Calculations on LaCoSn in P4/nmm with r2SCAN yield a net spin moment of 0.00 μB per atom.
Calculations on K6Ni3Sb2P4 in No. 63 with r2SCAN yield a shear modulus G of 12 GPa and a modulus of elasticity in tension of 31 GPa.